DFT results

Task: estimate the HSE12s result for the (100) surface of Sc2Cu2Zn3 (C2/m) (4.2 Å film).
Answer: calculated electronic band gap 0.00 eV

Task: estimate the HSE06 result for the (001) face of ZrPd2Cu (Pmmn, no. 59) (thickness t = 9.7 Å).
Answer: calculated electronic band gap 0.00 eV

Q: What does PBEsol give for the (001) surface of Rb2CdF4 (I4/mmm) (20.7 Å film)?
A: The calculated electronic band gap is 3.84 eV.

Task: estimate the TM result for Mo6SnPb (Pm-3, no. 200).
Answer: calculated electronic band gap 0.00 eV